[PBE+D3(BJ)] wurtzite InP (101̄0) surface, 7.3-Å-thick slab: VBM depth below vacuum = 5.17 eV; vs measured: InP (F-43m): ionisation energy = 5.7 eV (photoemission threshold)
[MACE-MPA-0 (machine-learned potential)] trigonal TiTa₂NbCo₈ [P3m1, trigonal]: E_form = -0.23 eV atom⁻¹
[PBEsol] zinc-blende SiGe [F-43m]: a-axis length = 5.540 Å, density = 3.934 g/cm³, average nearest-neighbor distance = 2.399 Å, average distance d_avg from Ge to the 4 nearest atoms = 2.399 Å
[PBEsol] orthorhombic FeNiB₂ (010) surface [Pmn2₁, orthorhombic], 10.2-Å-thick slab (remark: doubtful): E_surf = 2.82 J/m^2
[LDA (VWN)] rock-salt RbH (110) surface [Fm3̄m, cubic], 10.5-Å-thick slab (remark: doubtful: it includes the strain energy of another functional's geometry): E_surf = 0.33 J/m^2
[PBE] orthorhombic Ti₂CuAl [Pmmm, orthorhombic], Cu(Al)⁰, calculated in a cell of 32 atoms: average outward breathing displacement of the defect's nearest neighbours = -0.015 Å, maximum host-atom displacement = 0.028 Å
[LDA] NbW3S4Se4, sheet: WF = 5.74 eV
[LDA] monoclinic W₂Mo₂SeSTe₆ [Pm, monoclinic]: me* = 0.54 m₀